Calculated properties

Ag2CdSiTe4 [I-4] by r2SCAN → theoretical density 5.69 g/cm^3, decomposition energy ΔEd (compound minus competing phases) -2 meV/atom, cohesive energy of the solid 2.80 eV atom⁻¹
HgZn2Se3 [Cmc21] by r2SCAN → theoretical density 6.35 g/cm^3, decomposition energy ΔEd (compound minus competing phases) 10 meV/atom, cohesive energy of the solid 2.48 eV atom⁻¹
TaIrGe [F-43m] by r2SCAN → theoretical density 13.82 g/cm^3, decomposition energy ΔEd (compound minus competing phases) -194 meV/atom, cohesive energy of the solid 6.99 eV atom⁻¹
LaGa(BO3)2 [R-3] by r2SCAN → theoretical density 4.93 g/cm^3, decomposition energy ΔEd (compound minus competing phases) 21 meV/atom, cohesive energy of the solid 6.45 eV atom⁻¹
Hf2TiRhIr2BiSb2 [I-4m2] by r2SCAN → theoretical density 12.03 g/cm^3, decomposition energy ΔEd (compound minus competing phases) 29 meV/atom, cohesive energy of the solid 5.82 eV atom⁻¹
Ta2CAs2 [R-3m] by vdW-DF3-opt2 → theoretical density 10.92 g/cm^3, decomposition energy ΔEd (compound minus competing phases) 190 meV/atom, DOS at EF 0.14 per eV per atom
Be2GeSiN4 [C222_1] by r2SCAN → theoretical density 3.98 g/cm^3, decomposition energy ΔEd (compound minus competing phases) 40 meV/atom, cohesive energy of the solid 5.45 eV atom⁻¹
Lu2CN [R-3m] by r2SCAN → theoretical density 11.09 g/cm^3, decomposition energy ΔEd (compound minus competing phases) 173 meV/atom, cohesive energy of the solid 6.34 eV atom⁻¹, DOS at EF 0.46 per eV per atom
NiH2 [Fm-3m] by r2SCAN → theoretical density 6.18 g/cm^3, cohesive energy of the solid 3.05 eV atom⁻¹, DOS at EF 0.043 per eV per atom
Y2HfO5 [Cmcm] by r2SCAN → theoretical density 5.84 g/cm^3, decomposition energy ΔEd (compound minus competing phases) 50 meV/atom, cohesive energy of the solid 7.43 eV atom⁻¹
TiNiSi [F-43m] by r2SCAN → theoretical density 5.26 g/cm^3, decomposition energy ΔEd (compound minus competing phases) 47 meV/atom, cohesive energy of the solid 5.49 eV atom⁻¹
Li4Al8Nb3VN16 [P2_1] by r2SCAN → theoretical density 3.71 g/cm^3, decomposition energy ΔEd (compound minus competing phases) 44 meV/atom, cohesive energy of the solid 5.57 eV atom⁻¹
NaNiGa2Al4 [P4/mmm] by PBEsol → theoretical density 3.90 g/cm^3, DOS at EF 0.32 per eV per atom
MoO3 [P2_12_12_1] by r2SCAN → theoretical density 4.37 g/cm^3, decomposition energy ΔEd (compound minus competing phases) -32 meV/atom, cohesive energy of the solid 5.61 eV atom⁻¹; vs experiment: MoO3 (Pnma): density 4.7 g/cm³ (given as relative density); MoO3 (rhombic, Pnma): cohesive energy 5.5367 eV per atom (0 K)
ScV2MoC3H [C2/m] by r2SCAN → theoretical density 5.73 g/cm^3, decomposition energy ΔEd (compound minus competing phases) 39 meV/atom, cohesive energy of the solid 6.07 eV atom⁻¹, DOS at EF 0.42 per eV per atom
YTc2Si2 [I4/mmm] by r²SCAN+rVV10 → theoretical density 6.68 g/cm^3, decomposition energy ΔEd (compound minus competing phases) 65 meV/atom, cohesive energy of the solid 6.11 eV atom⁻¹, DOS at EF 0.88 per eV per atom
ZnHf2Zr3Ta2O16 [P1] by r2SCAN → theoretical density 8.26 g/cm^3, decomposition energy ΔEd (compound minus competing phases) 42 meV/atom, cohesive energy of the solid 7.22 eV atom⁻¹
Mg2PbN [R-3m] by r2SCAN → theoretical density 6.03 g/cm^3, decomposition energy ΔEd (compound minus competing phases) 88 meV/atom, cohesive energy of the solid 3.28 eV atom⁻¹, DOS at EF 0.30 per eV per atom
MgHgSi2As4 [I-4] by r2SCAN → theoretical density 5.09 g/cm^3, decomposition energy ΔEd (compound minus competing phases) 17 meV/atom, cohesive energy of the solid 3.11 eV atom⁻¹
BaEuF4 [I4_1/amd] by r2SCAN → theoretical density 5.62 g/cm^3, decomposition energy ΔEd (compound minus competing phases) 12 meV/atom, cohesive energy of the solid 5.41 eV atom⁻¹
Mg3W2Mo3N10 [P63/mmc] by r2SCAN → theoretical density 8.35 g/cm^3, decomposition energy ΔEd (compound minus competing phases) 21 meV/atom, cohesive energy of the solid 5.62 eV atom⁻¹
Mg3Rh4Al [R-3m] by r2SCAN → theoretical density 7.44 g/cm^3, decomposition energy ΔEd (compound minus competing phases) -1 meV/atom, cohesive energy of the solid 4.49 eV atom⁻¹, DOS at EF 0.39 per eV per atom
Hg3As2S6 [P-3] by r²SCAN+rVV10 → theoretical density 5.57 g/cm^3, decomposition energy ΔEd (compound minus competing phases) 82 meV/atom, cohesive energy of the solid 2.57 eV atom⁻¹
NaGeB3 [Pnnm] by r2SCAN → theoretical density 3.46 g/cm^3, decomposition energy ΔEd (compound minus competing phases) 41 meV/atom, cohesive energy of the solid 4.80 eV atom⁻¹
HgCdTe2 [R3m] by r2SCAN → theoretical density 6.67 g/cm^3, decomposition energy ΔEd (compound minus competing phases) 4 meV/atom, cohesive energy of the solid 1.90 eV atom⁻¹
HfOsAs [P31m] by r²SCAN+rVV10 → theoretical density 15.21 g/cm^3, decomposition energy ΔEd (compound minus competing phases) 141 meV/atom, cohesive energy of the solid 6.76 eV atom⁻¹, DOS at EF 0.51 per eV per atom
Sr6Sn2NH [Fm-3m] by r2SCAN → theoretical density 4.49 g/cm^3, decomposition energy ΔEd (compound minus competing phases) -52 meV/atom, cohesive energy of the solid 3.26 eV atom⁻¹
Tl2Nb2O7 [Ima2] by r2SCAN → theoretical density 7.67 g/cm^3, decomposition energy ΔEd (compound minus competing phases) 23 meV/atom, cohesive energy of the solid 5.51 eV atom⁻¹
Pd6Te5Se [P-62m] by r2SCAN → theoretical density 8.85 g/cm^3, decomposition energy ΔEd (compound minus competing phases) 42 meV/atom, cohesive energy of the solid 3.54 eV atom⁻¹, DOS at EF 0.54 per eV per atom
TiWO4 [C2/m] by r²SCAN+rVV10 → theoretical density 7.73 g/cm^3, decomposition energy ΔEd (compound minus competing phases) 20 meV/atom, cohesive energy of the solid 6.86 eV atom⁻¹, DOS at EF 0.12 per eV per atom
Nb2MoB2C2 [R-3m] by rev-vdW-DF2 → theoretical density 7.68 g/cm^3, decomposition energy ΔEd (compound minus competing phases) 151 meV/atom, DOS at EF 0.57 per eV per atom
PbZrSi2Se6 [P312] by r²SCAN+rVV10 → theoretical density 5.11 g/cm^3, decomposition energy ΔEd (compound minus competing phases) 25 meV/atom, cohesive energy of the solid 4.30 eV atom⁻¹